A (001) slab of SrZnO$_{2}$ (strontium zinc oxide) (Pnma, no. 62) (top layer O, then SrZn, from the bulk band edges) was studied in r2SCAN, where its ionization energy equals 5.60 eV.